| Formula | Space group | System | Functional | Remark | Calculated band gap [eV] |
|---|---|---|---|---|---|
| trigonal Zn4S2SeTe | #156 | - | LDA | doubtful: the gap is so narrow that the bands may be crossed or inverted | 0.10 |
| trigonal Al3SbAs2 | #164 | P3m1 configuration, 17% heteroatomic pairs | HSE06 | - | 0.00 |
| triclinic C8H12N4 | #2 | uniaxially strained by +2.4% along [001], zero transverse strain | rVV10 | - | 2.92 |
| tetragonal TaCoNiGa | #131 | - | HSE06 | - | 0.00 |
| tetragonal In3Ga2P4As | #119 | at a pressure of 1.5 GPa | HSE06 | - | 1.56 |
| tetragonal IrPtNi3Al5 | #99 | (001) biaxial strain, ε = +1.2% | HSE06 | - | 0.00 |
| trigonal Cr2MoSe4Te2 | #156 | at a pressure of 3 GPa | HSEsol | not the ground state; doubtful | 0.00 |
| monoclinic CoPdFe6Pt2Ni6 | #8 | - | HISS | - | 0.00 |